First-principles data

## CsMgTiF6 (Imma)
r2SCAN+U shifted to the HSE06 gap results
n_a(589 nm): 1.49
refractive index for 589 nm light polarised parallel to the b-axis: 1.48
refractive index for 589 nm light polarised parallel to the c-axis: 1.48

## NbCoCuGa (F-43m)
DFT (r2SCAN) results
4d orbital population per Nb atom (occupied states): 4.5
VBM-referenced center of mass of the occupied Nb 4d partial DOS: -2.91 eV
3d orbital population per Co atom (occupied states): 7.9
VBM-referenced center of mass of the occupied Co 3d partial DOS: -2.03 eV
3d orbital population per Cu atom (occupied states): 9.7
VBM-referenced center of mass of the occupied Cu 3d partial DOS: -3.72 eV

## RbNaS (P4/nmm)
r2SCAN+rVV10 results
elastic tensor component C11: 49.1 GPa
elastic tensor component C12: 8.7 GPa
elastic tensor component C13: 20.3 GPa
elastic tensor component C33: 40.0 GPa
elastic tensor component C44: 10.6 GPa
elastic tensor component C66: 17.6 GPa

## Pd9Ag2Sn (No. 123)
DFT (r2SCAN) results
main component V_zz of the EFG tensor at Ag: 0.48 ×10²¹ V/m²
Ag quadrupolar asymmetry parameter η_Q: 0.00
main component V_zz of the EFG tensor at Sn: -3.35 ×10²¹ V/m²
Sn quadrupolar asymmetry parameter η_Q: 0.00